Calculated properties

Crystal; Symmetry; System; Functional; Remark; Result
Cu1 Ir2 Y3; P4/mmm; -; WC; doubtful; density of states within about 0.2 eV of the Fermi energy 0.568 states/eV per atom
MgZr3; P-6m2; -; HISS+SOC; -; "density of states within about 0.2 eV of the Fermi energy 0.623 states/eV per atom; ⟨v_F⟩ 3.664 10⁵ m/s"
Se2 Sn1 Te2 Zr1; P3m1; -; DFT-LDA; -; density of states within about 0.2 eV of the Fermi energy 0.301 states/eV per atom
Al1 As3 In4 N2; R3m; keeping the Ga4AlN2As3 lattice; GGA-PBEsol; -; density of states within about 0.2 eV of the Fermi energy 0.162 states/eV per atom